Calculated properties

Compound & Symmetry & Case & Functional & Remark & ⁵⁵Mn principal hyperfine coupling constant of smallest magnitude [MHz] & ⁵⁵Mn principal hyperfine coupling constant of intermediate magnitude [MHz] & ⁵⁵Mn principal hyperfine coupling constant (largest in magnitude) [MHz] & Core-polarisation part of the ⁵⁵Mn Fermi contact term [MHz] \\
\hline
anatase TiO2 & I41/amd & Mn on Ti's site, charge +1, spin 2, about Cs symmetry, nucleus: Mn with 6 O at 1.84 to 1.94 Å, part of the defect and with the most spin & HSE06 & transition-metal guests' couplings missed their lab check; a lower, rearranged state exists; a state with opposed spins is lower; the ground state is unsure; the orbital term is left out, and may be large & -98.5 & -103 & -106 & -182 \\